{"compound": "TiN(111), with a full layer of O in the places of the next N, and H on one O in three, carrying the product of O-H* + Ru(dmbd)(CO)3 → O-Ru(CO)3(dmbd·H)*", "system": "reaction Ru(CO)3(dmbd·H)* + H2 → RuH(CO)3* + dmbd·H2, 0.93 nm² supercell", "method": "optB88-vdW//r²SCAN+rVV10", "remark": "not checked against measurements; other bonds change too; the reference surface relaxed to a lower form", "reaction energy (from the separated reactants to the adsorbed products) [eV]": -0.23, "desorption energy of the gaseous product [eV]": 0.63}
{"compound": "amorphous HfO2 with 6.7 OH per 100 Å² of surface", "system": "reaction O-H* + HfCl4 → O-HfCl3* + HCl at a full inhibitor layer of 1,2,4-triazole (bound by triazole + OH* → C2H2N3* + H2O; 4.2 per nm²), less one molecule per cell,, 1.19 nm² supercell", "method": "HSE06-D3(BJ)//r²SCAN+rVV10", "remark": "not checked against measurements; an unconfirmed saddle; one patch of a glass that a learned potential made", "transition-state energy (relative to the separated reactants) [eV]": -0.27, "activation barrier (from the adsorbed state) [eV]": 1.26, "shift of the transition-state energy by the inhibitor (inhibited less uninhibited surface, each at its best site) [eV]": 1.49}
{"compound": "bare Cu(111)", "system": "reaction HfCp(NMe2)3 → C11H22HfN3* + H* (by C-H scission; HfCp(NMe2)3 = (cyclopentadienyl)tris(dimethylamido)hafnium) at a full inhibitor layer of butanoic acid (bound by nPrCOOH → C4H7O2* + ½ H2; 6.1 per nm²), less one molecule per cell,, 1.48 nm² cell", "method": "r²SCAN+rVV10", "remark": "an unconfirmed saddle; the inhibitors move aside, over an unknown barrier", "reacting C-H distance at the transition state [Å]": 1.88, "reacting H-Cu distance at the transition state [Å]": 2.02, "reacting C-Cu distance at the transition state [Å]": 3.64}
{"compound": "bare W(110) surface", "system": "HfCl4 adsorbed on a full inhibitor layer of aniline (bound by aniline → C6H6N* + ½ H2; 2.7 per nm²), 1.48 nm² surface unit cell, gas-phase pressure of 10 Pa", "method": "transition-state theory on optB88-vdW//r²SCAN+rVV10", "remark": "not checked against measurements; with estimated vibrations", "log10 of the equilibrium fractional coverage by the intact molecule, ignoring reactions (250 °C)": -7.6}
{"compound": "bare Ru(0001) surface", "system": "reaction [C5H6O2]H* + HfCpCl3 → [C5H6O2]Hf(C5H5)Cl2* + HCl (HfCpCl3 = trichloro(cyclopentadienyl)hafnium) at a full inhibitor layer of acetylacetone (enol) (bound by Hacac → C5H7O2* + ½ H2; 2.5 per nm²), 1.57 nm² surface unit cell, gas-phase pressure of 10 Pa", "method": "transition-state theory on r²SCAN+rVV10", "remark": "not checked against measurements; from a constrained structure, not a true saddle; the products lie above the transition state; with estimated vibrations", "log10 of the rate constant of the reaction from the adsorbed state in s⁻¹ (250 °C)": 7.0}
{"compound": "amorphous SiO2 surface with a Si-CH3 density of 4.1 nm⁻²", "system": "reaction Hf(NEtMe)4 → Hf(NEtMe)3* + NEtMe* (opening one of the surface's Si-O bonds; Hf(NEtMe)4 = tetrakis(ethylmethylamido)hafnium), 1.45 nm² surface unit cell, gas-phase pressure of 10 Pa", "method": "transition-state theory on r²SCAN+rVV10", "remark": "this method missed its lab check on sticking probabilities; a lower path may exist; may include the release of crowding strain; one patch of a glass that a learned potential made; the saddle covers only part of the step; the slab may have a lower form", "log10 of the net rate per site in s⁻¹, ignoring competing reactions (150 °C)": -19.1, "log10 of the net rate per site in s⁻¹, ignoring competing reactions (250 °C)": -17.0, "log10 of the net rate per site in s⁻¹, ignoring competing reactions (350 °C)": -15.6, "log10 of the net rate per site in s⁻¹, ignoring competing reactions (450 °C)": -15.0}
{"compound": "non-crystalline Si3N4 with 4.3 surface NH2 and 4.3 surface NH per square nanometer", "system": "reaction N-H* + Ni(dmap)2 → N-Ni(dmap)* + Hdmap (Ni(dmap)2 = bis(1-dimethylamino-2-propoxo)nickel), 2.33 nm² supercell", "method": "HSE06-D3(BJ)//r²SCAN+rVV10", "remark": "r2SCAN+rVV10 missed its lab check on barriers; a structure isn't fully relaxed; its edge-sharing tetrahedra may be unusually reactive; its electronic state is in doubt; one patch of a glass that a learned potential made; the slab has a lower form", "transition-state energy (relative to the separated reactants) [eV]": -0.25}